Calculated properties

CHCHC(ads) → CHC(ads) + CH(ads) on HfSi(210) (Si termination, cell axes b < c < a) / optB88-vdW//rev-vdW-DF2 (remark: the same calculation in rev-vdW-DF2 missed its lab check) / energy barrier for the surface reaction from the adsorbed initial state 1.66 eV
InGaZnO4 [P2/m], Li on Zn's site next to W on In's site, Ga and Zn ordered in rows, charge +1, spin 1/2, on the In site with 6 O at a mean 2.19 Å, about C1 symmetry, nucleus: O with 1 W at 2.00 Å, 1 Zn at 2.06 Å and 2 In at 2.22 to 2.24 Å, 2.0 Å from the atom with the most spin / PBEsol on HSE06 geometries (remark: sensitive to the k-mesh) / isotropic hyperfine interaction with the oxygen-17 nucleus -7.44 MHz / uniaxial hyperfine constant b of the oxygen-17 nucleus (A∥ = a + 2b) -4.78 MHz / C$_{Q}$(¹⁷O) -0.55 MHz / atomic spin population (Voronoi partitioning) 0.045 electrons
near-interfacial C_i defect in the SiO$_{2}$-on-4H-SiC(1-100) structure, 0.6 Å into amorphous SiO$_{2}$ from interface 2, bonded to 1 O + 1 Si at charge +2 and to 3 Si at charge -2 / TASK (remark: one site in one model; shallow levels aren't counted) / q(E$_{F}$ = E$_{VBM}$), 4H-SiC 1 e / stable charge q for a Fermi energy at the 4H-SiC conduction-band edge 0.00 e
beta-gallia, Li incorporated on the Ga sublattice paired with S incorporated on the O sublattice ($\mathrm{Li_{Ga}}$–$\mathrm{S_{O}}$), charge +1, spin 1/2, on the Ga site with 4 O at a mean 1.84 Å and the O site with 3 Ga at a mean 1.91 Å, about C1 symmetry, nucleus: O with 3 Ga at 1.84 to 1.97 Å, 2.78 Å from the atom with the most spin / hybrid DFT (HSE06) (remark: this charge is never the stable one) / smallest-magnitude principal value of the ¹⁷O hyperfine tensor -21.3 MHz / intermediate-magnitude principal value of the ¹⁷O hyperfine tensor -21.7 MHz / ¹⁷O HFC principal value A$_{ii}$ (greatest in magnitude) -59.1 MHz / core-polarization contribution to the ¹⁷O isotropic hyperfine coupling constant 10.2 MHz
H-containing amorphous SiOCN (11 at.% H, simulated as Si$_{40}$O$_{40}$N$_{18}$C$_{10}$H$_{14}$), reaction Si-O + CH3OH → Si-OCH3 + H-O of one molecule with one Si-O bond, TS for attack on Si with 4 O ligands, at one bond of length 1.63 Å selected for a low transition state, leaving O attached to 2 Si at 156° relative to the bond / r2SCAN+rVV10 (remark: the glass is a bond-switching model) / net charge on the attacked Si by Bader partitioning 3.25 e / AIM charge on the departing oxygen atom -1.52 e / q$_{Bader}$(O of the molecule) -1.32 e / net Bader charge on the transferring H 0.63 e
SnO$_{2}$(110) (rutile, P4_2/mnm, clean surface), etch step CHF3(g) → CF2 (near the surface, with no covalent bond to it) + F (on 1 Sn) + H (on 1 O) (CHF3 breaking its C-F bond), 1.29 nm² surface cell / r2SCAN+rVV10 (remark: other bonds change too; sensitive to the slab's thickness) / ΔZPE‡ (relative to the adsorbed state) -0.17 eV / zero-point vibrational energy (ZPVE) contribution to the transition state energy relative to isolated reactants -0.15 eV
dissociation of adsorbed HCOOH into COOH* and H* on Ru(0001) carrying 0.6 p-cymene per nm², 1.59 nm² cell, cymene: p-cymene / optB88-vdW//rev-vdW-DF2 (remark: not checked against measurements) / reaction energy relative to isolated adsorbed species, without coadsorbate interactions -0.77 eV
wurtzite gallium(III) nitride [P6$_{3}$mc], Mg incorporated on the Ga sublattice paired with Sc incorporated on the Ga sublattice ($\mathrm{Mg_{Ga}}$–$\mathrm{Sc_{Ga}}$), charge -1, atom: N with 2 Ga at 1.90 Å, 1 Mg at 2.03 Å and 1 Sc at 2.03 Å, 2.0 Å from the defect / DFT (r2SCAN) / N Bader charge q (ground state) -1.77 e / change in N Bader charge relative to the perfect crystal -0.16 e
corundum (aluminium oxide), Zn incorporated on the Al sublattice paired with a vacancy on the O sublattice ($\mathrm{Zn_{Al}}$–$\mathrm{V_{O}}$), charge +2, spin 1/2, about C1 symmetry, nucleus: O with 3 Al at 1.84 to 2.03 Å and 1 Zn at 2.01 Å, 2.55 Å from the atom with the most spin / r2SCAN on HSE06 geometries (remark: the sign means little, as η is near 1) / C$_{Q}$(¹⁷O) -4.19 MHz
gas-phase oxidative addition Ru(C2H5)Cp(CO) + HF → RuH(C2H5)CpF(CO) / ωB97X-D3(BJ) / first reactant's Hirshfeld charge on ruthenium 0.29 e / r(F-H) for the reacting bond of reactant 2 0.93 Å / Mayer bond order of the reacting F-H bond in the second reactant 0.97 / charge on the fluorine centre in the second reactant by Hirshfeld partitioning -0.22 e
amorphous Al2SiO5, reaction Al-O + NH3 → Al-NH2 + H-O of one molecule with one Al-O bond, at one 1.8 Å bond picked as typical, with the attacked Al bonded to 4 O, and the leaving O to 1 Si and 2 Al at angles of 92° and 138° to the bond, with the molecule beside it, before it reacts / r2SCAN+rVV10 (remark: a learned potential made the glass; other bonds change too) / Al(attacked)–O(leaving) distance 1.88 Å / separation between the Al under attack and the incoming molecule's N 2.09 Å / separation of the migrating hydrogen from the molecule-derived nitrogen 1.03 Å / interatomic distance between the departing O and the migrating H 2.57 Å
the reaction RhO(acac)* → RhO* + acac* on Rh(100), acac: acetylacetonate / rev-vdW-DF2 (remark: this method puts whole depositions too far uphill) / reaction energy relative to isolated adsorbed species, without coadsorbate interactions 0.32 eV
amorphous ternary oxide containing gallium and zinc in a mole ratio of 1 to 5, O atom (bonded to 1 Ga and 2 Zn; 3.64 Å from the defect) at interstitial H (charge -1; as H on metal; nearest metals Zn at 1.7 Å, Zn at 1.7 Å, Ga at 2.9 Å, Zn at 3.2 Å and Zn at 3.2 Å) / DFT (r2SCAN) (remark: such values missed their lab check; a learned potential made the glass; usually not the lowest form at this charge) / nuclear quadrupole coupling constant C_Q of ¹⁷O 4.73 MHz / EFG tensor asymmetry 0.02
regular Si-O bond near the interface of SiO2 on relaxed Si0.25Ge0.75(001), 0.4 Å into the Si0.25Ge0.75 from interface 1, total charge 0, reaction: Si-O + H2 → Si-H + H-O / r2SCAN+rVV10 (remark: one path at one site in one model; not checked against measurements) / energy barrier from the initial state to the transition state 2.21 eV
orthorhombic disilicon dinitride oxide [Cmc2$_{1}$], sinoite-type structure with c < b < a, uniaxial tensile loading along [010], all other stress components relaxed to zero / DFT (r2SCAN) / volume change at 30% tensile strain 11.5 % / volume change at 31.2% tensile strain 11.8 % / volume change at 31.9% tensile strain 12.4 % / volume change at 32.5% tensile strain 12.2 %
amorphous In-Ga oxide (In:Ga = 1:5), O atom (bonded to 3 Ga at 1.83 to 2.12 Å), defect-free, quenched sample 3 / LAK on r2SCAN geometries (remark: such values missed their lab check; a learned potential made the glass) / nuclear quadrupole coupling constant C_Q of ¹⁷O 4.45 MHz
missing O atom near the interface of Al$_{2}$O$_{3}$ on In$_{0.5}$Ga$_{0.5}$As(001) terminated by cations, 0.0 Å into the amorphous Al2O3 from interface 2, the lower cation-terminated (001) face of In0.5Ga0.5As against Al2O3, total charge +1, reaction: H in the O vacancy → the vacancy + H on a nearby anion / r2SCAN + harmonic transition-state theory (remark: one path at one site in one model; the products have a lower arrangement; only H's modes are counted; no tunnelling; not checked against measurements) / reverse-rate isotope ratio, H over D, at T = 125 °C 5.0 / reverse-rate isotope ratio, H over D, at T = 400 °C 2.7
clean Y$_{2}$O$_{3}$(111) surface of the bixbyite phase, reaction Y(SCH3)3* + 3 H* (on O) → Y vacancy holding 3 H + Y(SCH3)3(g) at a top Y atom (originally bonded to 5 O), 1.94 nm² surface cell / HSE06-D3(BJ)//r2SCAN+rVV10 (remark: not checked against measurements; a state may be metastable) / energy change on desorption of the etch product 7.70 eV
(001)-oriented polar orthorhombic Hf$_{0.5}$Zr$_{0.5}$O$_{2}$ (space group Pca2_1) between short-circuited oxygen-terminated RuO$_{2}$(100) electrodes, 8 cation planes thick, ordered alloy, rutile RuO2 strained to fit the film, abrupt single-domain model, polarization counted from cubic fluorite, with 1/2 O removed and 1/2 F added for each outermost cation at its top interface, polarized away from the top interface / RPBE on r2SCAN+rVV10 geometries (remark: not checked against measurements; sensitive to spin; sensitive to spin in the reference capacitor; the reference film became distorted at an interface) / n-type Schottky barrier shift at the top interface with respect to the stoichiometric case -0.52 eV
Zn substituting for Cu at the Σ5 (310)[001] symmetric tilt grain boundary in θ-CuAl2, one solute atom per 0.91 nm² / DFT (PBEsol) (remark: not checked against measurements) / ΔW$_{sep}$ per solute atom (Rice-Wang), solute at the most stable site of either fracture surface, negative for embrittlement -0.64 eV
a-SiO$_{2}$/a-InGaZnO$_{4}$ stack, In atom (bonded to 4 O at 2.08 to 2.14 Å and 1 Cl at 2.57 Å; bonded to the added Cl; 0.6 Å into the amorphous InGaZnO4 from the interface) at an O vacancy with added Cl (charge +1; 1.5 Å into the amorphous InGaZnO4 from the interface) in a stack / HSE06 ΔSCF (remark: atoms' shifts narrowly missed their lab check; one small model of the interface) / In 3d XPS peak shift toward higher binding energy from the average position inside the amorphous InGaZnO$_{4}$ before the defect is introduced 1.82 eV
clean Ir(111), band of the Hf-Cl stretch of Cl bonded to Hf (2 modes per cell) at the reacting site after the step HfCl4 → HfCl3* + Cl*, cell area 1.0 nm² / r2SCAN+rVV10 (remark: the product may have lower forms) / average length of the bonds undergoing the stretching vibration 2.333 Å / Cartesian interatomic force constant along the bond 13.0 eV/Å²
product complex of the gas-phase protolysis Ru(CH3)Cp(CO)2 + HI → Ru(CH3)I(CO)2 + CpH, calculated as a singlet / r2SCAN-D4//ωB97X-D3(BJ) (remark: not checked against measurements) / enthalpy relative to the separated reactants at 298 K 9.6 kJ mol⁻¹
product complex of the gas-phase protolysis Rh(EtCp)(CO)2 + N2H4 → Rh(NH2NH)(CO)2 + EtCpH, singlet; EtCpH: 1-ethylcyclopentadiene / ωB97X-D3(BJ) / entropy with respect to the infinitely separated reactants (298 K, 1 bar) -153.7 J/(mol K) / q$_{Hirshfeld}$ (first reactant fragment) 0.01 e